Crystal	Space group	Method	Unscreened free-carrier plasma energy ħω_p [eV]	Lowest volume plasmon energy Ep [eV]	−ε′/ε″ (633 nm)	Percentage of solar radiation absorbed by an opaque slab [%]	Visible light transmittance of a 10 nm film [%]	Width of the hyperbolic region [eV]
BaPdBi2	Cmmm	r2SCAN+rVV10	2.54	10.18	0.05	48	34	0.00